1. gas-phase protolysis CuCl + (CH3)3CNH2 → Cu((CH3)3CNH) + HCl: collision-limit rate theory on PW6B95-D3(BJ)//ωB97X-D3(BJ) (remark: the same calculation in ωB97M-V missed its lab check on rates; no saddle was found, and the real rate may be far lower; the pair may be trapped as a complex) common logarithm of an upper bound on the second-order rate coefficient in cm³ molecule⁻¹ s⁻¹ at 100 °C in the infinite-pressure limit -28.6, common logarithm of an upper bound on the second-order rate coefficient in cm³ molecule⁻¹ s⁻¹ at 200 °C in the infinite-pressure limit -24.6, common logarithm of an upper bound on the second-order rate coefficient in cm³ molecule⁻¹ s⁻¹ at 300 °C in the infinite-pressure limit -21.9, common logarithm of an upper bound on the second-order rate coefficient in cm³ molecule⁻¹ s⁻¹ at 400 °C in the infinite-pressure limit -20.1
2. PtSi (space group Pnma), P on Pt's site: GGA-PBEsol (remark: not checked against measurements; the crystal distorts easily, so it may depend on the cell) ΔEf relative to the most stable P site (Pt-rich limit set by E_f = 0 for a native defect) 1.69 eV, ΔEf relative to the most stable P site (Si-rich limit set by E_f = 0 for a native defect) 0.00 eV, E_f − E_f,min for P sites at mid-range chemical potentials 0.73 eV
3. CH3N(CH)CH adsorbed on the Mo(110) surface: rev-vdW-DF2 shortest interfacial C–Mo bond, adsorbate C to surface Mo 2.12 Å, shortest interfacial N–Mo bond, adsorbate N to surface Mo 2.21 Å, largest C-H bond length inside the adsorbate 1.13 Å, largest C-N bond length inside the adsorbate 1.47 Å
4. Si, Ga at a substitutional site adjacent to C in an interstitial position (Ga_Si–C_i), net spin 1 μB at charge 0 and 0 μB at charge -1, in a metastable form at charge 0: HSE06 (remark: such values missed their lab check) PL band width W(0 K) for electron capture by the 0 state 0.13 eV, PL FWHM (0 K, hole capture, initial charge -1) 0.13 eV
5. Ga interstitial in a-SiBCN with 8% H, mean over cells' lowest sites: HSE06 on r2SCAN geometries (remark: not checked against measurements; the glass is a bond-switching model; the guest binds to a flaw of the glass in some cells; a charge between them is left out, as it didn't stay on the guest) (+3/+1) thermodynamic transition level above the valence band edge 0.61 eV
6. α-cristobalite SiO2(101) with 4.9 single silanols per nm², band of the O-H stretch of weakly hydrogen-bonded OH bonded to Si (2 modes per cell) at the reacting site before the step O-H* + Mo(NtBu)2(NMe2)2 → O-Mo(NtBu)2(NMe2)* + HNMe2, 1.6 nm² cell: rev-vdW-DF2 average length of the stretching bonds 0.981 Å
7. a 4-layer stack of WSe2 in AbA BcB CaC BcB stacking, sites lettered from the bottom, anions in capitals: optB86b-vdW (remark: not checked against measurements) V_2 − V_1 (mean electrostatic potential at each layer's atoms, layers numbered from the bottom) -40.9 mV, V_3 − V_2 (mean electrostatic potential at each layer's atoms, layers numbered from the bottom) -48.8 mV, V_4 − V_3 (mean electrostatic potential at each layer's atoms, layers numbered from the bottom) 39.1 mV
8. Ni(PF3)4 adsorbed on Ni/Si-terminated NiSi(010) (axes b < a < c): optB88-vdW//rev-vdW-DF2 (remark: the same calculation in rev-vdW-DF2 missed its lab check; the surface itself rearranges) adsorption energy, with more negative values meaning stronger binding -0.57 eV, formation energy relative to Ni(s), HF(g), PH3(g) and H2(g) -8.63 eV
9. amorphous InGaZnO4, O atom (bonded to 3 In and 1 Zn; 3.13 Å from the defect) at an O vacancy (charge 0; the missing O was bonded to 2 In and 1 Zn; nearest metals In at 1.7 Å, In at 2.0 Å, Zn at 2.6 Å, Ga at 3.4 Å and Ga at 3.7 Å): LAK on r2SCAN geometries (remark: such values missed their lab check; a learned potential made the glass) C_Q(¹⁷O) -1.54 MHz
10. interstitial F at the Σ5 (210)[001] symmetric tilt grain boundary in L12 Al3Sc, one solute atom per 1.12 nm²: r²SCAN (remark: not checked against measurements) ΔW_sep per solute atom (Rice-Wang), as-cleaved solute site, negative for embrittlement -0.79 eV, areal change in separation energy caused by the solute, with no solute rearrangement to other sites on the fracture surface -0.11 J m-2, interstitial free-surface segregation energy relative to bulk Al3Sc, solute left where the cleavage places it (negative when bound) -1.87 eV
11. wurtzite AlN with Ge on 6.25% of the cation sites and compensating vacancies on 2.08% of the cation sites, stress-free, one quasi-random Al44Ge3N48 cell, uniform polarization reversal through the layered hexagonal structure: r2SCAN+rVV10 (remark: this method missed its lab check; real films switch at far lower fields) intrinsic switching field from the maximum slope of the energy path, forward 31.1 MV/cm, intrinsic coercive field for backward switching, from the steepest slope of the energy path 30.8 MV/cm
12. initially bare Si0.5Ge0.5(100), with buckled dimers (p(2×2)), after adsorbing 6.5 Br per nm², 1.23 nm² cell: RPBE//r2SCAN+rVV10 (remark: one random arrangement of the alloy; r2SCAN+rVV10 missed its lab check on level shifts) ΔE_vac vs. the unmodified surface (referenced to the potential deep in the slab) 0.77 eV
13. HO2⁻-induced W–O scission in WO2(OH)-OWO2OH (a cluster mimicking WO3) in aqueous medium via a pathway that preserves the reagent's O–O bond, 3 further explicit waters, etchant at 1 mol/L, a path on which the metal first binds the new group: PBE0-D3(BJ)/SMD//B3LYP-D4 (remark: this method missed its lab check; rough, as its top isn't a saddle; the metal has fewer neighbors than in many solids, so may react far more easily than its film; the metal may hold too few waters; ωB97M-V's barriers on metals are below measured ones; forms with a further bridge, which can be much lower, were left out) ΔG‡ at 25 °C (maximum rise in G from the reactants or any prior minimum) 38.7 kJ mol⁻¹, lg(k/s⁻¹) per bond from Eyring theory at 25 °C and c(etchant) = 1 mol/L 6.0
14. c-In2O3, H in an interstitial position adjacent to an O self-interstitial (H_i–O_i), charge -1, C3 symmetry, local vibrational mode: the 3rd highest of 5, 2-fold degenerate: r²SCAN (remark: its lab check passed, but had no case like this) harmonic vibrational frequency 720 cm^-1, harmonic vibrational frequency with ¹⁸O substituted for ¹⁶O at the defect O atom 715 cm^-1
15. 4H-SiC, O in an interstitial position (O_i), net spin 1 μB at charge -1 and 0 μB at charge -2, in a metastable form at charge -1: DD-r2SCAN (remark: one charge is never the lowest (negative U); the carrier changes its orbital on the way; such barriers missed their lab check, and real ones can be far lower) classical electron capture barrier at charge -1 from the configuration coordinate diagram 0.36 eV, Marcus barrier for conduction-band electron capture by the -1 charge state 0.93 eV, Marcus barrier for hole capture in charge state -2 0.02 eV
16. clean W(110), reaction [CHO2]* + MoCl5 → Cl* + [CHO2]MoCl4* at a full inhibitor layer of HCOOH (bound by HCOOH → CHO2* + ½ H2; 7.4 per nm²), less one molecule per cell,, 1.48 nm² cell, gas at 10 Pa: transition-state theory on rev-vdW-DF2//r2SCAN+rVV10 (remark: not checked against measurements; with estimated vibrations) Arrhenius activation energy of the reaction from the adsorbed state at 400 °C 1.16 eV, log10 of the forward rate constant from the adsorbed state (s⁻¹) at 400 °C 4.5, base-10 logarithm of the reverse rate coefficient in s⁻¹ at 400 °C 6.6, log10 of the forward turnover frequency in s⁻¹ at 400 °C, neglecting the reverse reaction 2.5
17. amorphous InGaZnO_x (In/Ga/Zn molar ratio 2/1/1), O atom (bonded to 3 In and 1 Zn; 2.81 Å from the defect) at interstitial H (charge +1; as a hydroxyl; nearest metals Zn at 2.5 Å, In at 2.7 Å, In at 2.8 Å, In at 3.2 Å and In at 3.2 Å): r²SCAN (remark: such values missed their lab check; a learned potential made the glass) C_Q(¹⁷O) -4.07 MHz, asymmetry parameter of the nuclear quadrupole interaction 0.54
18. AlN, N vacancy adjacent to H in an interstitial position (V_N–H_i), charge -1, spin 1/2, about C1 symmetry, nucleus: N with 4 Al at 1.85 to 1.94 Å, 4.85 Å from the atom with the most spin: r2SCAN on HSE06 geometries (remark: in a test radical the isotropic part was over 25% off the all-electron value) isotropic hyperfine parameter A_iso of ¹⁴N 17.6 MHz, ¹⁴N dipolar HFCC A_dip (A∥ = A_iso + 2A_dip) 1.57 MHz
19. gaseous TaCl2Br, name: bromodichlorotantalum: binary-encounter-Bethe (BEB) theory on Hartree-Fock orbitals with an ωB97M-V threshold (remark: not checked against measurements; Hartree-Fock's electronic state may differ from DFT's; a ground state's spin is unsure) total electron-impact ionization cross section at 8 eV 0.0265 Å², total electron-impact ionization cross section at 10 eV 0.252 Å², total electron-impact ionization cross section at 12 eV 0.623 Å², total electron-impact ionization cross section at 15 eV 2.30 Å², total electron-impact ionization cross section at 20 eV 6.03 Å², total electron-impact ionization cross section at 30 eV 10.5 Å²
20. beta-Si3N4 (space group P63/m), Ti on Si's site, net spin 0 μB at charge 0 and 1 μB at charge -1: HISS + one-dimensional multiphonon theory with HSE06 coupling (remark: such values missed their lab check badly, and real capture can be far faster) direct MPE electron capture cross section at room temperature (initial charge 0) 5.9e-21 cm²
21. the reactant complex of the gas-phase silylation GaF3 + SiH4 → Ga(SiH3)F2 + HF, singlet: ωB97X-D3(BJ) r(H–F) for the bond made in the reaction 2.71 Å, H-F MBO (bond formed on reaction) 0.00
22. GaN, Li-for-Ga substitution adjacent to H in an interstitial position (Li_Ga–H_i), net spin 1 μB at charge 0 and 0 μB at charge -1: DD-r2SCAN (remark: such values missed their lab check) classical (Franck-Condon) emission energy for radiative electron capture at charge 0 2.10 eV, vertical excitation energy from the VBM to the defect level, initial charge state 0 1.59 eV
23. amorphous InGaZnO_x (In/Ga/Zn molar ratio 4/1/1), In atom (neighbours O at 2.12, 2.12, 2.15, 2.30, 2.33 and 2.42 Å; nearest metal In at 3.18 Å; 2.7 Å from the defect) at interstitial H (charge +1; as a hydroxyl; nearest metals In at 2.6 Å, Zn at 2.6 Å, In at 2.7 Å, In at 2.8 Å and Ga at 3.2 Å): HSE06 on r2SCAN geometries (remark: such values missed their lab check, which had only other elements; a learned potential made the glass) C_Q(¹¹⁵In) -248 MHz, asymmetry parameter of the nuclear quadrupole interaction 0.70
24. CH2(ads) on CH3-precovered Rh(111) with a CH3 areal density of 7.9 × 10^14 cm⁻², 1.01 nm² cell: rev-vdW-DF2 (remark: the layer rearranges into a higher form than its reference, and a lower one may exist; the search may have missed a lower arrangement of the layer) shortest interfacial C–Rh bond, adsorbate C to surface Rh 2.00 Å, shortest interfacial H–Rh bond, adsorbate H to surface Rh 1.82 Å, largest C-H bond length inside the adsorbate 1.19 Å
25. gaseous GeH3(NCO), name: (isocyanato)germane: ωB97M-V//ωB97X-D3(BJ) Ge 4p component of the MO hosting the attached electron after geometry relaxation of the anion 49 %, Ge 4s component of the MO hosting the attached electron after geometry relaxation of the anion 16 %, H 1s component of the MO hosting the attached electron after geometry relaxation of the anion 14 %, N 2p component of the MO hosting the attached electron after geometry relaxation of the anion 8 %, O 2p component of the MO hosting the attached electron after geometry relaxation of the anion 4 %, rms radius of the added electron's orbital at the anion equilibrium geometry 2.1 Å
26. a shorted capacitor of tetragonal (P4mm) PbTiO3 (001) between RuO2-ended SrRuO3(001) electrodes, 17 cation planes thick, ending in PbO, at -2% biaxial strain, cubic perovskite SrRuO3 strained to fit the film, abrupt single-domain model, at the interface that the polarization points toward: r2SCAN+rVV10 (remark: not checked against measurements) distance between the film's outermost cation plane and the first electrode plane 1.70 Å, first-layer buckling of the electrode 0.19 Å, Q_Bader/A of the electrode's nearer half -3.46 e/nm², mean O Bader charge (outermost O sites of the film) -1.17 e, maximum height of the film's O atoms above its outermost cation plane -0.42 Å
27. aqueous-phase deprotonation [Co(C3H4N2)(H2O)5]³⁺ → [Co(C3H3N2)(H2O)5]²⁺ + H⁺, ligand, in any protonation state: imidazole: ωB97M-V/C-PCM//B3LYP-D4 with no outer waters and a literature proton hydration energy (remark: the same calculation in ωB97M-V/SMD missed its lab check; a ligand is largely a radical, so the oxidation state is only formal; a species may have a lower form) acidity constant pK_a at 25 °C -10.1
28. CH2NH2* dissociation into CH2NH* and H* on the Si-terminated C49-TiSi2(021) surface (a < c < b): RPBE//rev-vdW-DF2 (remark: not checked against measurements; the surface itself rearranges) reaction energy with each species adsorbed separately 0.24 eV
29. monoclinic ZrO2 (space group P2_1/c), Cr-for-Zr substitution (CrZr), net spin 3 μB at charge -1 and 4 μB at charge -2: r²SCAN (remark: such energies were too low in their lab check) vertical electron photoionization energy of the defect in charge state -2 2.22 eV
30. slab model of the orthorhombic Pca21 HfO2 (111) surface (free-standing, 5 cation layers), polar axis c, with 1 × (F⁻ added on the positive face and O replaced by F on the negative face) per 45 Å² cell: r2SCAN+rVV10 (remark: not checked against measurements) effective coordination number in cation layer 1, counted from the positively polarized surface 5.9, effective coordination number in cation layer 2, counted from the positively polarized surface 6.8, effective coordination number in cation layer 3, counted from the positively polarized surface 6.8, effective coordination number in cation layer 4, counted from the positively polarized surface 6.8, effective coordination number in cation layer 5, counted from the positively polarized surface 5.9
31. F⁻ + BiF⁺ ion-pair channel of gas-phase BiF2 under electron impact: B2GP-PLYP-D3(BJ)//ωB97X-D3(BJ) (remark: not checked against measurements) thermochemical threshold Eth(0 K) 8.76 eV
32. clean Ru(0001), ordered monolayer of the sulfonic acid C4H10O3S (R-SO3H → RSO3* + ½ H2, R = butyl), 3.17 molecules per nm², 1 per cell: r2SCAN+rVV10 on rev-vdW-DF2 geometries (remark: this kind of calculation missed its lab check; such changes were mostly too negative) change in work function after coating (Δφ) -2.40 eV